DFT results

- Cs₂NaBiBr₆ in P2₁/c: HSE06 calculated E_gap 3.96 eV
- Mn₂FeAlO₆ in P1: HSE06 calculated E_gap 1.77 eV
- Ag3ZrBr8 in R-3m: r2SCAN+rVV10 calculated E_gap 0.00 eV
- Rb₄Pa₃NpS₁₂ in Im3̄m: r2SCAN+rVV10 calculated E_gap 0.39 eV
- LiCaGdS₃ in C2/m: HSE06 calculated E_gap 2.38 eV
- La₂Ti₃O₉ in I23: HSE06 calculated E_gap 3.46 eV
- ZnGa₂TeO₆ in C2/c: HSE06 calculated E_gap 4.16 eV
- CsK₂Au₃As₂ in R3̄m: HSE06 calculated E_gap 1.47 eV